amorphous Ga0.9Hf0.1O1.55 on 4H-SiC / r²SCAN with hybrid band edges (remark: a learned potential made the glass; this method failed a lab check: barrier for electrons) / electron barrier -0.921 eV
Ni(001) on baddeleyite-structured HfO2(−111) / r²SCAN+rVV10 with HSE06 band edges / electron barrier 2.06 eV [lab value: Ni on HfO2: Schottky barrier for electrons = 3.4 eV (ALD film on (100) Si, internal photoemission)]
PtSn4/AlGaN2(0001) stack / r²SCAN with HSE06 band edges (remark: this method failed its lab check) / electron barrier 1.73 eV / hole barrier 2.46 eV
film of Th(111) (Fm-3m) on CaF2(111) (Fm-3m) / r²SCAN+rVV10 with HSE06 band edges (remark: this method failed a lab check: a barrier's change between two metals on one substrate) / electron barrier 2.48 eV / hole barrier 7.01 eV
MgGa2/ZnO(10-10) stack / r²SCAN with HSE06 band edges (remark: this method failed its lab check) / electron barrier -0.04 eV / hole barrier 2.54 eV
PtIn2 on β-Ga2O3(001) / r²SCAN with HSE06 band edges (remark: this method failed its lab check) / electron barrier 1.31 eV / hole barrier 2.87 eV
single-layer WSSe (Se side down) in contact with RuAl(110) / r²SCAN+rVV10 with HSE06 band edges (remark: this method failed a lab check: a barrier's change between two contacts, against spectra) / electron barrier 0.982 eV / hole barrier 0.948 eV
Nb on BAs(001) / r²SCAN with HSE06 band edges (remark: this method failed a lab check: a barrier's change between two contacts on one III–V crystal; this method failed a lab check: a barrier's change between two nitrides or other such compounds on Si or Ge) / electron barrier 0.81 eV / hole barrier 0.95 eV
NbPd3/6H-SiC(0001) stack / r²SCAN with HSE06 band edges (remark: this method failed its lab check) / electron barrier 1.56 eV / hole barrier 1.35 eV
film of ZrB2(10-11) (P6/mmm) on ScPtSb(110) (F-43m) / r²SCAN+rVV10 with HSE06 band edges (remark: this method failed a lab check: a barrier's change between two metals on one substrate) / electron barrier 0.91 eV / hole barrier -0.13 eV
film of Rh(110) (Fm-3m) on Lu2O3(110) (Ia-3) / r²SCAN+rVV10 with HSE06 band edges (remark: this method failed a lab check: a barrier's change between two metals on one substrate) / electron barrier 2.39 eV / hole barrier 3.33 eV
ErBi/InGaAs2(001) stack / r²SCAN with HSE06 band edges (remark: this method failed its lab check; 4f levels left out) / electron barrier -0.55 eV / hole barrier 1.07 eV